Computed values

crystal; space group; case; theory; result
Fe2Co2Ni; R3m; (11-20) surface, 6.2 Å film; HSE12s; "average DOS within approximately ±0.2 eV of the Fermi level 0.240 states/eV per atom; electron spin polarization in an energy window around E_F 18.53 %; maximum local spin moment 3.529 Bohr magnetons"
BaInSr(110) surface; F4̄3m; 8.6 Å film; r2SCAN+SOC; workfunction 2.70 eV
CdF₄Ni(010) surface; Cmmm; 10.4 Å film; hybrid DFT (HSE06); magnetic moment 0.33 μB/atom
NbW2MoCo8; P-4m2; neutral Co vacancy (site 1 of 2), 24-atom cell, from the pure elements; DFT (r2SCAN); defect formation enthalpy ΔH_f 1.85 eV